{"formula": "Ta3Co2Au2", "sg": "I4/mmm", "case": "(001) surface, slab: large", "xc": "r²SCAN", "E_ads(F) from r2SCAN [eV]": 0.18}
{"formula": "triclinic Cu3Ga9O16(100) surface", "sg": "P-1", "xc": "r²SCAN+U+rVV10", "surface energy per unit area [J m-2]": 0.77}